single W adatom on Mo(110) with In in a quarter of its top layer | r2SCAN+rVV10 (remark: the added element's arrangement is assumed) | energy change upon incorporation by exchange with a surface atom: -1.741 eV
a single Ru adatom on W(110) with Au in a quarter of its top layer | r2SCAN+rVV10 (remark: the adatom is metastable, as it's lower once it enters or rearranges the surface; the added element's arrangement is assumed) | energy change upon incorporation by exchange with a surface atom: -0.624 eV
single Mo adatom on one layer of pseudomorphic Ti on Ta(110) | GGA-PBEsol (remark: the program warned about an electronic state; the added element's arrangement is assumed) | energy change upon incorporation by exchange with a surface atom: -1.077 eV
single Mo adatom on Cu(100) with Ni in a quarter of its top layer | r2SCAN+rVV10 (remark: functionals disagree on its spin; the added element's arrangement is assumed) | energy change upon incorporation by exchange with a surface atom: -0.432 eV